Calculated properties

LDA predicts that monoclinic AgAu₃Sb (space group C2/c) has a theoretical E_gap of 0.00 eV.

optB86b-vdW gives rhombohedral Ba₂Pd₆SiAs (space group R-3m) a theoretical E_gap of 0.00 eV.

HSE06 predicts that monoclinic BaIn₄As₂ (space group C2/m) has a theoretical E_gap of 0.00 eV.

SG4 gives hexagonal CaSc₂Zn₆ (space group P6/mmm) a theoretical E_gap of 0.00 eV.

DD-r²SCANH predicts that tetragonal AuAlS₂ (space group P4₂/m) has a theoretical E_gap of 5.38 eV.

QSGW predicts that ZrPtSSe3 (space group Pm) has a theoretical E_gap of 1.07 eV.

SCAN+rVV10 predicts that triclinic C₁₂H₁₆Cl₂AuN₄O₈ (space group P-1) has a theoretical E_gap of 0.00 eV.

HSE06 predicts that orthorhombic Ir₃RuO₈ (space group Immm) (+1% uniaxial deformation along [100]) has a theoretical E_gap of 0.00 eV.

HSE06 predicts that tetragonal Ba₄Bi₂S (space group I4/mmm) has a theoretical E_gap of 0.97 eV.

OFR2 gives trigonal Ru₂BiO₆ (space group P-31m) (under biaxial strain of +2% in the (0001) plane) a theoretical E_gap of 0.00 eV.

HISS+SOC gives triclinic Zn₂In₂GaGe (space group P1) (under biaxial strain of -0.8% in the (001) plane) a theoretical E_gap of 0.00 eV.

r²SCAN0 gives CaBPO5 (space group P3121) a theoretical E_gap of 8.57 eV.

Experiment gives unstrained TaSe2 (phase not stated) a band gap of 0 eV (a metal, no gap). vdW-DF3-opt2 predicts that 6R-TaSe2 (space group R3m) (+1% uniaxial strain along [11-20]) has a theoretical E_gap of 0.00 eV.

DD-RSH-CAM predicts that Hf2SnGeO8 (space group Cmmm) (on the lattice of Hf2TiGeO8) has a theoretical E_gap of 5.27 eV.

HSE06 predicts that tetragonal FrMnSb (space group P4/nmm) has a theoretical E_gap of 1.38 eV.

mBJ gives Y2SiCrO8 (space group I-4) a theoretical E_gap of 1.08 eV.